Calculated properties

Calculations on Ni3CuZn4 (space group P4/mmm) with r2SCAN yield a net magnetization of 0.00 Bohr magnetons per atom.

Calculations on Al4CoFe3 (space group P4/mmm, No. 123) with r2SCAN yield a √⟨v_F²⟩ of 3.96 10⁵ m/s, an intraband plasma frequency for a-axis polarisation of 2.79 eV, an ωp (E ∥ b) of 2.79 eV and an unscreened plasma frequency along c of 2.65 eV.

With r2SCAN, we obtain for the Ga2CoZr (1 1 0) surface (space group I4mm, No. 107) a meta-GGA (r2SCAN) adsorption energy for *H of -0.80 eV, a meta-GGA (r2SCAN) adsorption energy for *N of -0.78 eV and a r2SCAN adsorption energy of H relative to that of N of -0.02 eV.

With r2SCAN, we obtain for Cu9Te (space group P4/nmm, No. 129) a bulk modulus K of 49 GPa.